DFT results

Crystal & Symmetry & Method & Enthalpy of formation [eV atom⁻¹] \\
\hline
BeCrN$_{2}$ & No. 160 & DFT-r2SCAN & -0.8 \\
Ag5AsS4Br2 & Amm2 & r²SCAN+rVV10 & -0.2 \\
orthorhombic InVO$_{4}$ & - & r²SCAN+U & -2.2 \\
La$_{3}$Cu$_{3}$Bi$_{4}$ & No. 220 & DFT-r2SCAN & -0.8 \\
TaMoTcTe$_{6}$ & No. 1 & r²SCAN+rVV10 & -0.4 \\
NaAlTe$_{2}$ & No. 152 & HSEsol & -0.7 \\
BiAuS2 & P3121 & r²SCAN+rVV10 & -0.3 \\
Rb2BaOsO6 & R-3 & DFT-HSE06 & -1.5 \\